Computed values

GGA-PBE predicts that the (100) surface of MnVO4 (Pmn21) (8.6 Å film) has a surface energy σ of 0.6 J/m².
SevenNet-l3i5 (machine-learned potential) predicts that Zr2HfCN2 (1 1 0) (I4mm, No. 107) (9.2-Å-thick slab) has a surface energy σ of 1.3 J/m².
EAM (force field) predicts that the (0 1 0) face of NiAl3 (nickel trialuminide) (C2/m, No. 12) (8.3-Å-thick slab) has a surface energy σ of 1.2 J/m².
GGA-PBE predicts that NbTiGe2Si2 (1 0 0) (C2, No. 5) (4.3-Å-thick slab) (remark: doubtful: it includes the strain energy of another functional's geometry) has a surface energy σ of 1.4 J/m².
DFT-LDA gives ZnCd2Te3 (11-20) (P3m1, No. 156) (6.9-Å-thick slab) (remark: doubtful: it includes the strain energy of another functional's geometry) a surface energy σ of 0.4 J/m².
r²SCAN predicts that AuRbI3 (1 0 0) (C2/m, No. 12) (17.6-Å-thick slab) has a surface energy σ of 0.1 J/m².
MACE-MPA-0 (machine-learned potential) predicts that the (0 1 0) face of HfTiO4 (hafnium titanate) (P2_1/m, No. 11) (7.3-Å-thick slab) has a surface energy σ of 0.5 J/m².
PBE+D3(BJ) gives the (110) surface of LiSi2N3 (Cmc21) (4.6 Å film) (remark: doubtful: it includes the strain energy of another functional's geometry) a surface energy σ of 2.1 J/m².
GGA-PBE predicts that AlAg (11-20) (R-3m, No. 166) (10.2-Å-thick slab) (remark: doubtful: it includes the strain energy of another functional's geometry) has a surface energy σ of 0.8 J/m².
PET-MAD-S 1.6 (machine-learned potential) gives GaInNAs (11-20) (R3m, No. 160) (7.4-Å-thick slab) a surface energy σ of -0.1 J/m².
GGA-PBE gives L21 Ni2MnGe (1 1 0) (6.2-Å-thick slab) a surface energy σ of 1.3 J/m².
DFT-LDA gives C49 titanium disilicide (0 0 1) (Cmcm, No. 63) (7.1-Å-thick slab) a surface energy σ of 2.0 J/m².
MEAM (force field) gives the (10-10) face of FePd (iron palladium) (R-3m, No. 166) (6.3-Å-thick slab) a surface energy σ of 2.0 J/m².
TPSS gives Pb5S3Se2 (0 1 0) (Immm, No. 71) (6.1-Å-thick slab) (remark: doubtful: it includes the strain energy of another functional's geometry) a surface energy σ of 0.1 J/m².
GGA-PBEsol gives BiSb3SeTe5 (0 1 0) (Cm, No. 8) (8.5-Å-thick slab) a surface energy σ of 0.4 J/m².
SevenNet-0 (machine-learned potential) predicts that the (100) surface of Ag2Tl2AsCl (Pmn21) (4.6 Å film) has a surface energy σ of 0.1 J/m².
GGA-PBEsol predicts that the (100) surface of HfNbNO3 (P21) (5.0 Å film) has a surface energy σ of 1.2 J/m².
GGA-PBE gives Al3YN4 (0 1 0) (Cm, No. 8) (6.6-Å-thick slab) a surface energy σ of 1.2 J/m².
GGA-PBE predicts that rock-salt cesium chloride (0 0 1) (Fm-3m, No. 225) (6.9-Å-thick slab) (remark: doubtful: it includes the strain energy of another functional's geometry) has a surface energy σ of 0.1 J/m².
rigid-ion Morse (force field) gives the (0 1 0) face of Li2TiO3 (lithium metatitanate) (Immm, No. 71) (7.9-Å-thick slab) a surface energy σ of 1.2 J/m².
SevenNet-0 (machine-learned potential) predicts that the (10-10) surface of wurtzite AlN (P63mc) (8.1 Å film) has a surface energy σ of 2.1 J/m².
GGA-PBE predicts that the (100) surface of TaNbO5 (Pmn21) (7.7 Å film) has a surface energy σ of 0.6 J/m².
GGA-PBEsol predicts that the (11-20) surface of AgRu (P-6m2) (6.7 Å film) has a surface energy σ of 1.6 J/m².
GGA-PBE predicts that the (010) surface of ScAlGaN3 (C2/c) (13.9 Å film) has a surface energy σ of 1.7 J/m².
GGA-PBEsol predicts that the (010) surface of In3PAs2 (Imm2) (19.0 Å film) (remark: doubtful: it includes the strain energy of another functional's geometry) has a surface energy σ of 0.5 J/m².
GGA-PBEsol predicts that the (100) surface of PtPdSi (I-4m2) (4.0 Å film) (remark: doubtful) has a surface energy σ of 1.6 J/m².
r²SCAN predicts that NiCoGeSi (1 0 0) (P2_1, No. 4) (4.6-Å-thick slab) (remark: doubtful: it includes the strain energy of another functional's geometry) has a surface energy σ of 1.2 J/m².
GGA-PBE gives 4H-silver (0001) (7.0-Å-thick slab) (remark: doubtful: it includes the strain energy of another functional's geometry) a surface energy σ of 0.7 J/m². Measurements on Ag (Fm-3m) find a mean surface energy of 1.13 J/m² (solid-vapor interface).
DFT-LDA predicts that B2 ruthenium monosilicide (1 1 0) (6.1-Å-thick slab) has a surface energy σ of 2.1 J/m².
PET-OMAD-S (machine-learned potential) gives CdAg2Li (1 1 0) (Fm-3m, No. 225) (4.6-Å-thick slab) a surface energy σ of 0.8 J/m².
GGA-PBE gives the (100) surface of RuNiGe2 (P21) (14.1 Å film) a surface energy σ of 1.4 J/m².
MACE-MPA-0 (machine-learned potential) predicts that FeNi (0 0 1) (C2/m, No. 12) (8.5-Å-thick slab) has a surface energy σ of 2.7 J/m².